First-principles data

crystal; case; functional; remark; result
α-cristobalite SiO2(101) with 4.9 single silanols per nm²; "surface O atom (bonded to H and Si, and to Mn of the adsorbate; level with the adsorbate-free surface's top heavy atom) beside the adsorbed product of the step O-Mn(EtCp)* + H2O → O-Mn(OH)* + EtCpH (earlier: Mn(EtCp)2 binds at O-H and loses EtCp as EtCpH), coverage 0.61 per nm²"; HSE06 ΔSCF on r²SCAN+rVV10 geometries; "its lab check passed, but had no case like this; the product may have lower forms"; "O 1s binding energy (referenced to the vacuum level of the adsorbate-free surface, calibrated to one measured line) 539.65 eV; binding energy offset of the oxygen 1s photoemission peak from the substrate's own peak 1.70 eV"
reaction [Ru(H₂O)₆]²⁺(aq) + Br⁻(aq) ⇌ [RuBr(H₂O)₅]⁺(aq) + H₂O; -; r²SCAN-D4/SMD//B3LYP-D4 with 12 explicit outer waters; "the same calculation in ωB97M-V/SMD missed its lab check; the method's mean absolute error on like measurements is 2.9 log units; a structure keeps a stray imaginary mode"; log K for binding at 25 °C 1.5
Zn_Hf near the a-HfO₂/a-In₃GaZn₂O₈ interface; a-HfO₂, 5.4 Å from interface 1, 6-fold O-coordinated site, E_F = VBM of a-In₃GaZn₂O₈, μ referenced to hcp Zn and hcp Hf; r2SCAN meta-GGA; "one site in one model; not checked against measurements"; "E^f (q = 0) 9.09 eV; E^f (q = -1) 9.63 eV; E^f (q = -2) 9.83 eV"
Ti-O bond breaking by HF(aq) plus H₃O⁺(aq) in TiO₂ modeled as a Ti(OH)₃-OTi(OH)₃ cluster; with 3 extra waters treated explicitly, 1 mol L⁻¹ preassembled etchant, metal first coordinates the incoming group; LC-ωPBE-D3(BJ)/SMD//B3LYP-D4; "this method missed its lab check; no saddle was found, so a constrained structure stands in for it; includes the metal's uptake of water; the metal may hold too few waters; forms with a further bridge, which can be much lower, were left out"; Gibbs free energy change ΔG on going from the separated reactants to the second TS (Ti–O scission) at 25 °C -34.0 kJ/mol